{"formula": "Cd2SO", "sg": "P4/mmm", "xc": "GGA-PBE", "remark": "doubtful: so small a gap may close between the k-points", "calculated bandgap [eV]": 0.05}
{"formula": "Au9InSn2", "sg": "P2", "xc": "GGA-PBEsol", "a [Å]": 5.655, "lattice parameter b [Å]": 5.154, "lattice constant c [Å]": 7.564, "ρ [g/cc]": 16.07, "average nearest-neighbor distance [Å]": 2.855, "lattice angle β of the conventional cell [deg]": 95.18}
{"formula": "Ni4GeSi3", "sg": "Pm", "xc": "LDA (VWN)", "mean density of states in a window of roughly ±0.2 eV centred on EF [states/eV per atom]": 0.300}
{"formula": "AlSbO4", "sg": "I-4", "case": "at 1.5 GPa", "xc": "GGA-PBE", "calculated bandgap [eV]": 3.01}
{"formula": "Zr2GeSiO8", "sg": "Cmm2", "xc": "RPBE", "remark": "doubtful: it includes the strain energy of another functional's geometry", "E_f [eV per atom]": -2.45}
{"formula": "SnSSe", "sg": "P-3m1", "xc": "DFT-LDA", "remark": "doubtful: it includes the strain energy of another functional's geometry", "E_f [eV per atom]": -0.42}
{"formula": "BaSnHfZrO6", "sg": "I-4", "xc": "GGA-PBEsol", "atomic volume [Å³/atom]": 14.0}
{"formula": "MnV2O6", "sg": "C2/m", "case": "at 16 GPa", "xc": "MACE-MPA-0 (machine-learned potential)", "atomic volume [Å³/atom]": 10.4}
{"formula": "TaNbC2", "sg": "Fd-3m", "xc": "SevenNet-0 (machine-learned potential)", "Voigt–Reuss–Hill shear modulus [GPa]": 133.6, "aggregate Young's modulus Y (VRH) [GPa]": 349.9, "maximum zone-centre vibrational frequency of the computational cell [1/cm]": 642.4, "energy per atom referenced to the R-3m atomic arrangement [meV per atom]": 0.016, "Poisson's ratio from the Hill-averaged bulk and shear moduli": 0.310, "aggregate compressional wave velocity VP [km/s]": 6.666}
{"formula": "Pd3Cu3Sn2", "sg": "R3m", "xc": "GGA-PBE", "a [Å]": 4.440, "lattice constant c [Å]": 21.95, "ρ [g/cc]": 9.937, "average nearest-neighbor distance [Å]": 2.640}
{"formula": "TaMo7N8", "sg": "P3m1", "xc": "r2SCAN meta-GGA", "atomic volume [Å³/atom]": 10.1}
{"formula": "Bi3VNbO9", "sg": "P2_1", "xc": "PBE+U", "E_f [eV per atom]": -2.22}
{"formula": "ScB5N6", "sg": "Amm2", "xc": "DFT-LDA", "conduction-band effective mass [m₀]": 0.68}
{"formula": "Ti4Si3Ge", "sg": "P2/m", "xc": "GGA-PBEsol", "a [Å]": 4.283, "lattice parameter b [Å]": 3.613, "lattice constant c [Å]": 7.537, "ρ [g/cc]": 4.971, "average nearest-neighbor distance [Å]": 2.598, "lattice angle β of the conventional cell [deg]": 93.79}
{"formula": "FeCo2NiB4", "sg": "Pm", "case": "at 4 GPa", "xc": "DFT-LDA", "largest on-site spin moment [μB]": 0.000}
{"formula": "BiSbSe3", "sg": "R3m", "case": "R3m order with 50% unlike pairs", "xc": "PBE0", "remark": "doubtful: it includes the strain energy of another functional's geometry", "relative energy taking the R3m atomic ordering with 33% unlike-species pairs as zero [meV per atom]": -7.456}